DFT results

Crystal & Space group & Case & Functional & Remark & Isotropic ⁹¹Zr HFCC [MHz] \\
\hline
monoclinic ZrO2 & P21/c & Sc on Zr's site next to a vacancy of O, charge +2, spin 1/2, on the O site with 3 Zr at a mean 2.09 Å, about C1 symmetry, nucleus: Zr with 7 O at 2.04 to 2.28 Å, 4.66 Å from the atom with the most spin & DD-PBE0 on HSE06 geometries & the isotropic part is numerically unsure by about 3 MHz; the isotropic part lacks core polarization & -3.30 \\